Computed values

cesium carbide CsC6 (P63/mmc, no. 194) | r²SCAN | density 3.58 g/cm³ | energy above the lowest-energy combination of other phases 5 meV per atom | atomization energy per atom 6.70 eV atom⁻¹ | DOS at the Fermi level 0.22 per eV per atom
nickel aluminum oxide NiAl2O (P-4m2, no. 115), (001) face | r²SCAN | surface energy 0.08 J m⁻²